Calculated properties

## SiHCl3* scission to SiCl3* + H* on Si-terminated CoSi2 (111) precovered by 3.4 C5H4Et (EtCp) nm⁻², 1.49 nm² cell
optB88-vdW//rev-vdW-DF2 results
remark: the same calculation in rev-vdW-DF2 missed its lab check on clean surfaces' barriers; the layer has a lower arrangement that the search missed; the barrier may be too high, as the path starts above the reactants' lowest state; the layer rearranges into a higher form than its reference, and a lower one may exist; the barrier may be too low, as DFT didn't follow the whole path
activation energy from the adsorbed reactant: 2.25 eV
apparent activation energy relative to the gas-phase reactant: 1.67 eV

## aminated monoclinic HfO2(001), with 3.8 bridging NH2 and 3.8 bridging OH per nm², reaction N-H* + HfCl4 → N-HfCl3* + HCl (first ligand exchange), 1.06 nm² cell
RPBE//r2SCAN+rVV10 results
remark: r2SCAN+rVV10 missed its lab check on barriers; other bonds change too; the path ends above the lowest product, and the step's own rise may be far lower
overall kinetic barrier for reaction and desorption (largest cumulative climb between any state and a later one): 1.85 eV

## gas-phase dissociation Mn(SiH3)(CO)4⁺ (rearranged) → Mn(SiH3)(CO)3 + CO⁺
ωB97M-V//ωB97X-D3(BJ) results
remark: not checked against measurements; the double hybrid and the other functionals disagree; a ground state's spin is unsure
dissociation energy D_0: 8.12 eV

## reaction Hf(NH3)Cp2Cl2* → Hf(NH2)Cp2Cl2* + H* on Hf/N-terminated HfN(100)
harmonic transition-state theory on optB88-vdW//rev-vdW-DF2 results
remark: the same calculation in rev-vdW-DF2 missed its lab check on barriers; the barrier may be far too high, as the path may not begin at the reactant's lowest pose; only an estimate, as no saddle converged
200 °C forward rate constant, log10(k/s⁻¹): 7.7
300 °C forward rate constant, log10(k/s⁻¹): 8.6
400 °C forward rate constant, log10(k/s⁻¹): 9.2

## MoF5–F bond-breaking step MoF6* → MoF5* + F* on Si-terminated t-MoSi2(112) with 6.5 CH3 nm⁻² preadsorbed, 1.24 nm² cell
rev-vdW-DF2 results
remark: this method missed its lab check on clean surfaces' barriers; the surface itself rearranges; the layer rearranges into a higher form than its reference, and a lower one may exist; the layer has a lower arrangement that the search missed; the saddle has no imaginary mode on a rigid slab; may include a further rebuilding of the surface; the saddle is mainly another motion than the bond's breaking
activation energy from the adsorbed reactant: 0.61 eV

## atomic B adsorbed on Rh(111) precovered with 23.5 B per nm², 1.57 nm² cell
r2SCAN+rVV10//rev-vdW-DF2 results
remark: the same calculation in rev-vdW-DF2 missed its lab check on clean surfaces; the surface itself rearranges; the layer has a lower arrangement that the search missed; the search may have missed a lower arrangement of the layer; the slab's lower magnetic state isn't used
energy of formation from BH3(g) and H2(g): -1.49 eV

## amorphous oxide with a metal composition of In:Ga:Zn = 2:3:1, O atom (bonded to 3 In and 1 Zn; 2.91 Å from the defect) at interstitial H (charge -1; as H on metal; nearest metals In at 1.9 Å, In at 2.0 Å, Ga at 2.7 Å, In at 3.1 Å and Zn at 3.2 Å)
DFT-r2SCAN results
remark: not checked against measurements; a learned potential made the glass; usually not the lowest form at this charge; includes a lasting rearrangement of the glass; without the cell's charged background, about 0.2 eV higher per unit of positive charge; with the core hole its sign may differ
initial-state contribution to the O 1s binding energy shift from the average over O atoms in the defect-free film: -0.06 eV
ΔEB(O 1s, initial state) with respect to the same site in the defect-free cell: -0.13 eV

## nitrogen substituting for oxygen near the interface of amorphous SiO2 on amorphous InGaZnO4, 6.5 Å into the amorphous InGaZnO4 from interface 1, at a site bonded to 1 Ga + 1 In + 1 Zn
DFT-HSE06 results
remark: one site in one model; includes a wider rearrangement of the stack; not converged with the cell's size; an unsure charge correction; its depth differs with its charge; this method missed its lab check
effective electron correlation energy, U_eff, of the defect in charge state +2: 0.21 eV

## amorphous In-Ga-Zn oxide (In:Ga:Zn = 1:2:1), Ga atom (bonded to 4 O at 1.79 to 1.92 Å), defect-free, quenched sample 5
HSE06 on r2SCAN geometries results
remark: such values missed their lab check; a learned potential made the glass
⁷¹Ga quadrupole coupling C_Q (eQV_zz/h): -21.1 MHz

## γ-InSe:Si (R3m) with 3.12% of In replaced by Si (5.3 × 10^20 cm^-3), bulk layered crystal, periodic array of neutral dopants, site beside 3 Se and 1 In (in its layer's upper half, along z), at the undoped r2SCAN+rVV10 lattice, site symmetry 3m, no spin-orbit coupling
LAK on r2SCAN+rVV10 geometries results
remark: the same calculation in HSE06 missed its lab check; another form is close in energy, and other methods may prefer it; the sampled k-points may miss some valleys
electron effective mass from the plasma frequency: 0.368 m₀
unscreened Drude plasma energy: 1.41 eV

## pristine TiN(100), ordered monolayer of the sulfonic acid C10H5F17O3S (R-SO3H → RSO3* + ½ H2, R = 1H,1H,2H,2H-perfluorodecyl), 3.2 molecules per nm², 2 per cell
r2SCAN+rVV10 on rev-vdW-DF2 geometries results
remark: not checked against measurements
per-molecule reaction energy ΔEr (from the uncoated surface and gaseous reactant, ΔEr < 0 favorable): -3.83 eV
work function of the bare surface: 2.79 eV

## beta-Si3N4, B_{Si}-V_{N} complex, on the N site with 3 Si neighbours at a mean 1.73 Å, net spin 1 μB at charge -1 and 0 μB at charge -2
HSE06 + one-dimensional multiphonon theory results
remark: one charge is never the lowest (negative U); the pair isn't bound at some charges; one vibration describes it poorly; such values missed their lab check badly, and real capture can be far faster
electron trapping cross-section at 300 K, direct multiphonon mechanism, trap charge -1 before capture: 5.7e-23 cm²
electron trapping cross-section at 450 K, direct multiphonon mechanism, trap charge -1 before capture: 8.3e-21 cm²
electron capture coefficient Cn at 300 K by direct multiphonon capture, initial charge state -1: 7.9e-16 cm³/s
activation energy of the electron capture cross-section near 300 K, charge state -1: 0.35 eV